Calculated properties

[transition-state theory on r2SCAN+rVV10] bare Cu(111), methoxo(methyl)bis(methylcyclopentadienyl)hafnium adsorbed on a full inhibitor layer of acetylacetone (enol) (bound by Hacac → C5H7O2* + ½ H2; 2.7 per nm²), less one molecule per cell,, 1.48 nm² cell, gas at 10 Pa (remark: not checked against measurements; with estimated vibrations): log10 of the equilibrium site occupancy (fraction of sites) by the intact molecule at 250 °C, neglecting reactions = -4.2
[HSE06-D3(BJ)//r2SCAN+rVV10] amorphous SiO₂ with 4.1 OH per 100 Å² of surface, H2O adsorbed on a full inhibitor layer of (dimethylamino)trimethylsilane (bound by SiMe3(NMe2) + H* → SiC3H9* + C2H7N; 2.8 per nm²), 1.45 nm² cell (remark: r2SCAN+rVV10 missed its lab check on layers' densities and losses; one patch of a glass that a learned potential made; the slab has a lower form): E_ads of the molecule (negative = bound) = -0.50 eV